DFT results

PBE0 run on NaNCO (R3m), +2.4% uniaxial strain along [0001] finished: calculated band gap = 6.59 eV
r2SCAN meta-GGA run on hexagonal mercury(II) sulfide (#186) finished: density = 7.379 g/cm³, mean distance to the nearest neighbour = 2.571 Å, lattice constant a = 4.199 Å, lattice constant c = 27.43 Å, mean distance from the Hg site to its 4 nearest neighbours = 2.571 Å; vs experimental value: HgS (cinnabar, P3121): density = 8.19 g/cm³